Computed values

Compound & Case & Theory & Remark & Electric quadrupole interaction constant C_Q(⁶⁷Zn) [MHz] & Asymmetry parameter of the nuclear quadrupole interaction \\
\hline
amorphous 1:1:2 indium-gallium-zinc oxide & Zn atom (bonded to 5 O; 3.27 Å from the defect) at an O vacancy holding one H (charge -1; as H on metal; the missing O was bonded to 2 Ga and 1 Zn; nearest metals In at 1.8 Å, Zn at 2.1 Å, Ga at 2.7 Å, In at 3.0 Å and Ga at 3.1 Å) & r²SCAN & such values missed their lab check; a learned potential made the glass; it may ionize in a larger cell; metals trap two of the electrons, and in HSE06 such forms are almost never as stable as charge +1 & -22.5 & 0.40 \\